crystal  space group  case  functional  remark  result
tetragonal SrNi₂P₂  I4/mmm  (103)-oriented surface, terminated by Ni over P  DFT (r2SCAN)  -  tensile surface stress τ averaged over in-plane directions 0.8 N/m
Ba3InRu2O9  P63/mmc  -  DFT (r2SCAN)  -  formation energy per atom -2.16 eV/atom
CuHgSeBr  Pmma  Se on Br's site, site 2e at 0.25 0 0.49, in equilibrium with the phases into which the crystal would decompose  r²SCAN+rVV10 with HSE06 band edges  further charges may be stable  formation energy (EF = Eg/2) 0.68 eV
tetragonal KNa₂O(OH)  I4mm  substitutional Ba impurity at the K site, in the growth that favours it most  r²SCAN with HSE06 band edges  -  formation energy at the VBM for charge state +1 -1.80 eV; formation energy at the VBM for charge state 0 2.01 eV
Si2N2O  Cmc21  vacancy of O next to interstitial H  PBE0  v_O–H_i(+3) is lower with its parts further apart; the atom fills the vacancy  transition level ε(3+/1+) measured from the VBM 0.40 eV
Rh3Si4  Pnma  (100) surface, ending in Rh over Si  DFT (r2SCAN)  -  E_vac − EF 4.82 eV
FeC6H2O4N2·2H2O  P-1  (110) surface, ending in O over 2 H, from the bulk band edges  hybrid DFT (HSE06)  -  CBM depth below vacuum 4.64 eV
strontianite (SrCO3)  Pnma  Ho on Sr's site, in the growth that favours it most  r²SCAN with HSE06 band edges  -  formation energy (EF = Eg/2) 0.62 eV
monoclinic NaBr·2H₂O  P2₁/c  (100)-oriented surface, terminated by 2 H over Br  r²SCAN+rVV10  -  surface energy γ 0.24 J m⁻²
2H-tungsten diselenide  -  substitutional Sb impurity at the W site  r²SCAN+rVV10 with HSE06 band edges  -  unpaired-electron count n_unp at a net charge of 0 1; unpaired-electron count n_unp at a net charge of -1 0.00; unpaired-electron count n_unp at a net charge of -2 1
orthorhombic In₄Se₃ (tetraindium triselenide)  Pnnm  (010)-oriented surface, terminated by InSe over In and Se, from the bulk band edges  hybrid DFT (HSE06)  -  CBM depth below vacuum 4.25 eV
rhombohedral antimony(III) telluride  R3̄m  substitutional Sn impurity at the Sb site  r²SCAN+rVV10 with HSE06 band edges  -  transition level ε(0/1-) measured from the VBM 0.00 eV; transition level ε(0/1-) measured down from the CBM 0.43 eV